initially clean Ir(111) after adsorption of 15.7 H atoms per nm² (surface unit cell of 0.76 nm²) was studied in r²SCAN+rVV10 (remark: from a provisional projection), where its mean H-Ir ICOHP for added H bonded to 1 Ir equals -3.77 eV and its average covalent bond order ICOBI between H and Ir for newly added H bonded to 1 Ir equals 0.63.